| Formula | Symmetry | Method | Remark | Mixing enthalpy with respect to Pm Rb3LiAg2Bi2 and Pm Rb3LiAg2Sb2 [meV/atom] |
|---|---|---|---|---|
| Rb3LiAg2BiSb | Pm | BEEF-vdW | doubtful: it includes the strain energy of another functional's geometry | -0.276 |